Simulation summary

Compound, Symmetry, Case, Functional, Remark, Result
surface-hydroxylated m-ZrO2(-111) (4.5 OH_br/nm²), -, "surface O atom (bonded to H and Zr, and to Al of the adsorbate; 0.8 Å above the adsorbate-free surface's top heavy atom) beside intact adsorbed AlCl3, surface coverage 0.75 nm⁻²", r2SCAN on r2SCAN+rVV10 geometries, a bond of the surface opens, "Bader charge of O (ground state) -1.42 e; Bader charge of O (with the core hole, counting its charge) -1.02 e"
m-hafnia, -, "niobium replacing hafnium paired with scandium replacing hafnium, charge +1, spin 1/2, about C1 symmetry, nucleus: Nb with 7 O at 1.88 to 2.28 Å, part of the defect, 4.27 Å from the atom with the most spin", PBEsol on HSE06 geometries, -, net spin on the atom (in its Voronoi cell) -0.002 electrons
alpha-quartz silica, "P3_221, #154", "fluorine in an interstitial position, spin magnetic moments of 1 and 0 μB in charge states 0 and -1, respectively", HSE06, -, transition level above valence band (0/-1) 2.06 eV; transition level below conduction band (0/-1) 5.77 eV
ruthenium, "P6_3/mmc, #194", "pair of substitutional silicon (replacing ruthenium) and interstitial oxygen atoms, 96-site supercell, pair distance 1.67 Å, no shared host neighbors, O coordinated to 3 Ru", r2SCAN, -, shortest O-Ru distance 1.97 Å
bare La2O3(0001) in its hexagonal phase, -, "band of the antisymmetric C-H stretch of CH3 bonded to N (the higher in wavenumber of 2 such; one mode per cell) at the reacting site after the step SiMe3(NMe2) → SiMe3* + NMe2*, in-plane cell area of 1.2 nm²", r2SCAN+rVV10, not checked against measurements; the product may have lower forms, "infrared intensity (per cell, field normal to the surface) 9.8 km/mol"
"Ge(SiH3)2(OH)-SiH3 + NH4⁺/F⁻ (aqueous Ge–Si cleavage, SiGe cluster model)", -, "extra explicit H2O: 3, etchant: 1 mol/L, preassociated, pathway: direct, no adduct", PBE0-D3(BJ)/SMD//B3LYP-D4, "this method missed its lab check; no saddle was found, so a constrained structure stands in for it", "Gibbs energy of the first transition state relative to the separated reactants (Ge-F forms and Ge-Si breaks, 25 °C) 148.6 kJ/mol"
a-Al2O3-coated a-In3GaZn2O8, -, In atom (bonded to 5 O at 2.07 to 2.44 Å; 5.2 Å from the defect's centre; 0.6 Å into the amorphous Al2O3 from the interface) at an O vacancy with added H (charge +3; 0.9 Å into the amorphous In3GaZn2O8 from the interface) in a stack, PBEsol ΔSCF on HSE06 geometries, atoms' shifts narrowly missed their lab check; one small model of the interface; includes a wider rearrangement of the stack; atoms move off their sites; the passivant doesn't stay bonded at the defect; a final state kept from drawing electrons into an empty level; includes this model's interface dipole, core-level In 3d binding-energy shift (relative to the mean line inside the amorphous In3GaZn2O8 without the defect) 1.30 eV; initial-state part of the In 3d shift (relative to the mean line inside the amorphous In3GaZn2O8 without the defect) 1.08 eV; final-state (screening) part of the In 3d shift (relative to the mean line inside the amorphous In3GaZn2O8 without the defect) 0.22 eV
"BaTiO3 perovskite, 1 Ba replaced by K and 1 Ti replaced by Ta, 8 formula units", -, "space group Cm, single quasi-random configuration, relaxed stress-free cell", r2SCAN+rVV10, not checked against measurements, share of O in the valence band edge 0.99; share of Ti in the conduction band edge 0.77; share of Ta in the conduction band edge 0.14; share of O in the conduction band edge 0.08
aluminum arsenide, "F-43m, #216", "H interstitial at the As-core 90° Shockley partial dislocation, Burgers vector 1/6⟨112⟩, line along ⟨110⟩, glide plane (111), core structure: glide set, with the double-period reconstruction, one defect per 16.1 Å of line", r2SCAN, -, "distance from H to its nearest atom (in the bulk, charge -1) 1.85 Å; Löwdin charge of H (in the bulk, charge -1) -0.24 e"
HZO, "Pc, #7", "strontium replacing hafnium paired with yttrium replacing zirconium, polar orthorhombic phase, Hf and Zr in alternate (001) planes, charge -1, atom: Sr with 8 O at 2.34 to 2.92 Å, part of the defect", PBEsol ΔSCF on r2SCAN geometries, "such values missed their lab check, which had only other elements", core-level Sr 3d binding-energy shift (relative to Sr on Hf's site at charge -2) 1.15 eV
InGaZnO4 (amorphous), -, "one Ar atom, at the saddle point of the hop through one cell's limiting aperture, centered 1.95 Å from the closest atom of the undeformed glass, nearest contact Ar–O 2.51 Å", r2SCAN+rVV10, "a learned potential made the glass; bonds of the glass change; the gas only turns or shifts at the saddle; the barrier is only a lower bound for its path; a lower path may be missing; the top is approximate, as no saddle converged", Bader charge of Ar -0.05 e; largest displacement of an atom of the glass 0.80 Å; strain energy of the glass 1.36 eV; strain energy that stays once the gas is removed 0.18 eV
bare Si(001)-(2×1) surface with rebonded SB steps, -, "reaction C2H2(g) → C2H2* (addition to dangling bonds; one C atom bonds to each site) at two neighbouring rebonded atoms at a step's foot (bare Si and bare Si), A = 4.73 nm² per surface cell", r2SCAN+rVV10, "not checked against measurements; a structure isn't fully relaxed; the steps were kept buckled, though a level form with spins is lower in some methods; the surface has already gained unpaired spins", adsorption energy before reaction (negative if bound) -3.11 eV